We ran ωB97M-V/C-PCM//B3LYP-D4 on the reaction of H3O⁺(aq) with the SiO2 model cluster Si(OSiH3)2(OH)-OH that hydrolyzes the Si–O bond (explicit solvation by 3 further H2O, 1 mol dm⁻³ etchant, by an associative mechanism) (remark: this method missed its lab check; probably too high, as the hydronium must stay beside the bond) and found that its relative Gibbs energy of the pre-reactive complex (25 °C, separated reactants as zero) is 37.0 kJ/mol, its ΔG_TS1 relative to the sum of the isolated reactants (Si–O bond making, T = 25 °C) is 71.1 kJ/mol, its G(adduct intermediate) − G(separated reactants) at 25 °C is 68.9 kJ/mol, its G_rel(TS2) at 25 °C (Si–O bond rupture, isolated reactants = 0) is 69.5 kJ/mol and its product-complex free energy at 25 °C, referenced to the free reactants is 40.4 kJ/mol. We ran HSE06 ΔSCF on r²SCAN+rVV10 geometries on a C atom (bonded to O and Mo; C-O 1.13 Å, C-Mo 2.14 Å) of intact adsorbed Mo(CO)6 on clean β-Si3N4(0001) surface (coverage 0.67 × 10¹⁴ cm⁻²) (remark: not checked against measurements; the surface is metastable, as it has a lower form; at best metastable, as a reacted form is lower; less sure, as electrons probably drifted into a level that the hole pulls down) and found that its core-level C 1s binding-energy shift relative to C bonded to O and Mo in gaseous hexacarbonylmolybdenum is -0.07 eV. We ran PBEsol on HSE06 geometries on substitutional osmium on the hafnium site (OsHf) in m-HfO2 (charge +3, spin 1/2, about C1 symmetry, nucleus: O with 1 Os at 1.96 Å and 2 Hf at 2.14 to 2.16 Å, 1.96 Å from the atom with the most spin) and found that its ¹⁷O Fermi contact term is -0.94 MHz, its anisotropic part b of the ¹⁷O hyperfine interaction (A∥ = a_iso + 2b) is -5.39 MHz, its ¹⁷O NQCC is -6.03 MHz and its N↑ − N↓ in the atom's Voronoi cell is 0.030 electrons. We ran RPBE on r²SCAN geometries on Li on W's site in amorphous W2C (mean over sites) (remark: not checked against measurements; a learned potential made the glass; only 1 site gave a value; sites were chosen for an easy hop of the host's atom) and found that its ΔE‡ for the hop into a neighboring W vacancy is 0.19 eV and its vacancy-mechanism activation energy referenced to W self-diffusion, ΔEm − Eb with Eb positive for attraction is 0.23 eV. We ran hybrid DFT (HSE06) on an O atom (bonded to 1 N at 1.31 Å and 1 Al at 1.80 Å with an angle of 125°; bonded to the added N; 2.8 Å into the amorphous Al2O3 from the interface) at an O vacancy with added N (charge +4; spin moment 1 μB; 1.5 Å into the amorphous Al2O3 from the interface) in a stack of all-amorphous Al2O3-on-InGaZnO4 stack (remark: one small model of the interface; includes a wider rearrangement of the stack; an unsure alignment; atoms move off their sites) and found that its ground-state intrinsic atomic orbital (IAO) charge on the oxygen atom is -0.45 e. We ran PBEsol on r²SCAN geometries on vacancy-assisted tin migration in W in Pm-3n (W-site substitutional–vacancy pair, vacancy also on the W site) (remark: the same calculation in r2SCAN missed its lab check on differences between solutes) and found that its activation energy of diffusion with equilibrium vacancies is 6.18 eV and its diffusion activation energy at constant vacancy concentration is 2.43 eV. We ran r²SCAN with semicore states on an O atom (bonded to 2 In and 1 Ga at 1.86 to 2.14 Å) (the highest in coupling of 3 such) in amorphous 2:3:1 indium-gallium-zinc oxide (sample 3, generated by quenching, no defect introduced) (remark: such values missed their lab check; a learned potential made the glass) and found that its nuclear quadrupole coupling constant C_Q of ¹⁷O is 5.04 MHz. When O interstitial in amorphous In-Ga-Zn-O (In:Ga:Zn = 3:1:2) (site-averaged) is calculated with HSE06 + transition-state theory with r²SCAN prefactors (remark: a learned potential made the glass; not checked against measurements; it may sooner change its charge at most sites; a lower hop is often missed), the log10 of the lowest-barrier hop rate per second, charge 0, O-O bond passing to another pair of O, at 100 °C is -5.5, the log10 of the lowest-barrier hop rate per second, charge 0, O-O bond passing to another pair of O, at 250 °C is -0.2 and the log10 of the lowest-barrier hop rate per second, charge 0, O-O bond passing to another pair of O, at 400 °C is 2.8. When the reaction AlH3(N(CH3)3)* → AlH2(N(CH3)3)* + H* on Mo(110) precovered with 2.3 acac per nm² (1.75 nm² cell, acac: acetylacetonate) is calculated with rev-vdW-DF2 (remark: this method missed its lab check on clean surfaces' barriers; it may split as it lands; the layer has a lower arrangement that the search missed), the forward activation barrier from the adsorbed reactant is 0.07 eV. When an In atom (neighbours O at 2.11, 2.17, 2.23, 2.26, 2.38 and 2.61 Å; H at 1.86 Å; nearest metal Ga at 3.00 Å; 1.86 Å from the defect) at an O vacancy with one H 2.6 Å away (charge -1; as H on metal; the missing O was bonded to 2 In and 1 Ga; the metals nearest to the vacant site are In at 1.4 Å, In at 1.9 Å, Ga at 2.2 Å, In at 3.4 Å and In at 3.4 Å) in a-In-Ga-O (cation ratio In:Ga = 2:1) is calculated with HSE06 ΔSCF on r²SCAN geometries (remark: not checked against measurements; a learned potential made the glass; metals trap two of the electrons, and in HSE06 such forms are almost never as stable as charge +1; without the cell's charged background, about 0.2 eV higher per unit of positive charge), the In 3d core-level binding energy shift relative to the In average in the defect-free film is -0.46 eV. When a Ga atom (with a share of the trapped electrons; neighbours O at 1.93, 1.96 and 2.03 Å; nearest metal Zn at 2.43 Å; 2.77 Å from the defect) at interstitial H (charge -1; as a hydroxyl; nearest metals Zn at 2.4 Å, Zn at 2.6 Å, Zn at 2.7 Å, Zn at 2.7 Å and Zn at 2.7 Å) in a-Ga-Zn-O (cation ratio Ga:Zn = 1:5) is calculated with LAK on r²SCAN geometries (remark: such values missed their lab check; a learned potential made the glass; metals trap two of the electrons, and in HSE06 such forms are almost never as stable as charge +1; includes a lasting rearrangement of the glass), the ⁷¹Ga quadrupolar coupling constant C_Q is -30.0 MHz and the asymmetry parameter η of the electric field gradient tensor is 0.64. When a zirconium–oxygen divacancy (VZr–VO) in HfZrO4 in Pc (O site, 2 Hf + 2 Zr neighbours at a mean 2.19 Å, net moment 0 μB at charge +2 and 1 μB at charge +1, metastable form at charge +1) is calculated with HISS (remark: a lower electronic state was found; one vibration describes it poorly; such values missed their lab check), the SHR in charge state +2, from the geometry of charge state +1 is 36, the effective phonon energy ħΩ in charge state +2, along the +2/+1 configuration coordinate is 89 meV and the effective phonon energy ħΩ in charge state +1, along the +2/+1 configuration coordinate is 33 meV.